| Crystal | Method | Smallest distance between two Cu atoms [angstrom] |
|---|---|---|
| the Σ51 (551)[1-10] symmetric tilt grain boundary in fcc Cu | DFT (r2SCAN) | 2.28 |